The reaction PH2C(CH3)3(g) → PHC(CH3)3* + H* (dissociative adsorption) at neighbouring atoms of two dimers in one row (bare Si and bare Si) on otherwise H-covered Si(001)-2×1 (2.36 nm² cell) was studied in r2SCAN+rVV10, where its P-Si distance at the transition state (a bond that the reaction forms) equals 2.25 Å, its H-Si distance at the transition state (a bond that the reaction forms) equals 1.99 Å, its P-H distance at the transition state (a bond that the reaction breaks) equals 1.62 Å and its lower bound on the transition state's imaginary frequency equals 648 cm-1.
Within r2SCAN+rVV10, the reaction PH3(g) + H* → PH2* + H2(g) (exchange with a surface group; the two bonds swap partners) at a surface Si atom on Si(001)-(2×1):H with a single C atom directly beneath the reaction site (surface cell area 2.36 nm²) is found to have a P-Si distance at the transition state (a bond that the reaction forms) of 2.31 Å, a H-H distance at the transition state (a bond that the reaction forms) of 1.25 Å, a P-H distance at the transition state (a bond that the reaction breaks) of 1.53 Å, a Si-H distance at the transition state (a bond that the reaction breaks) of 1.85 Å and a lower bound on the transition state's imaginary frequency of 1349 cm-1.